DFT results

Task: estimate the SevenNet-0 (machine-learned potential) result for Mg3CdZn2S6 (Pm) (remark: without LO-TO splitting).
Answer: ω_max(Γ) 338 cm^-1

Q: What does LDA give for NbW2CN2 (C2) (+2.25% shear, axes [100] and [010])?
A: The density of states within about 0.2 eV of the Fermi energy is 0.294 states/eV per atom.

Task: estimate the mBJ result for Zr2GeSiO8 (Cmm2) (in the unit cell of Zr2TiSiO8).
Answer: directionally averaged hole effective mass (harmonic mean) 2.598 m0

Task: estimate the LDA result for SbAlNP (P3m1).
Answer: enthalpy of formation -0.11 eV per atom